DFT results

cubic BaBe₁₂Zn (space group Fm3̄c, No. 226) | r2SCAN | formation energy: 0.1 eV per atom
rhombohedral CoAlO₃ (space group R32, No. 155) | r2SCAN+U | formation energy: -2.3 eV per atom
rhombohedral Nb₇C₂ (space group R3̄m, No. 166) | r2SCAN | formation energy: -0.2 eV per atom
tetragonal Li₂Nb₃O₃ (space group I4/mmm, No. 139) | r2SCAN | formation energy: -1.6 eV per atom
GaTiAsO6 (space group P321) | r2SCAN+rVV10 | formation energy: -2.3 eV per atom
rhombohedral KMoAsS (space group R3m, No. 160) | r2SCAN+rVV10 | formation energy: -0.7 eV per atom
triclinic Mg₃MoN₄ (space group P1̄, No. 2) | r2SCAN | formation energy: -0.9 eV per atom
ScAl3O6 (space group R3) | r2SCAN | formation energy: -3.4 eV per atom
trigonal Nb₆Mn₆BeSi₃BP (space group P3, No. 143) | r2SCAN | formation energy: -0.6 eV per atom
tetragonal TiBi₂ (space group I4/mcm, No. 140) | r2SCAN+rVV10 | formation energy: -0.2 eV per atom
triclinic AgTaSb₂Te₆ (space group P1̄, No. 2), no spin | r2SCAN+rVV10 | formation energy: -0.2 eV per atom
tetragonal Hf₆AlP₂ (space group P4/ncc, No. 130) | r2SCAN+rVV10 | formation energy: -0.9 eV per atom
orthorhombic TiGe₂ (space group Cmcm, No. 63), no spin | r2SCAN | formation energy: -0.4 eV per atom
rhombohedral NaSbBrF₃ (space group R3̄, No. 148) | r2SCAN | formation energy: -2.2 eV per atom
trigonal Sr₃WCr₂MnCu₂ (space group P3̄m1, No. 164) | r2SCAN | formation energy: 0.0 eV per atom
rhombohedral Hf₂Ti₅ (space group R3̄m, No. 166) | PBEsol | formation energy: 0.1 eV per atom